| Crystal | System | Method | Quadrupole coupling eQVzz/h of ³⁵Cl [MHz] | Net spin on the atom (in its Voronoi cell) [electrons] |
|---|---|---|---|---|
| 4H-SiC | Cl_C-P_Si, 4H polytype, charge +1, spin 1/2, on the hexagonal site of C and the hexagonal site of Si, about Cs symmetry, nucleus: Cl with 3 Si at 2.20 to 2.46 Å, part of the defect, 2.46 Å from the atom with the most spin | r2SCAN on HSE06 geometries | 22.0 | 0.021 |